Computed values

reaction Ni(acac)2* → Ni(acac)* + acac* on Ni/Si-terminated NiSi(111) precovered with 1.3 acac per nm², 1.54 nm² cell, acac: acetylacetonate / rev-vdW-DF2 (remark: the saddle has no imaginary mode on a rigid slab; DFT didn't follow the whole path) / Ni-O bond length in the transition state (breaking bond) 2.73 Å / q_Bader(ads) at the TS -2.76 e / ΔE_ZPE‡ for the forward reaction 0.01 eV
Ni(111) surface step from NiO(acac)* to Ni(acac)* + O*, acac: acetylacetonate / rev-vdW-DF2 / Ni-O bond length in the transition state (breaking bond) 2.54 Å / ν‡ (magnitude of the imaginary frequency, fixed slab) 49 cm^-1 / q_Bader(ads) at the TS -0.77 e / ΔE_ZPE‡ for the forward reaction 0.01 eV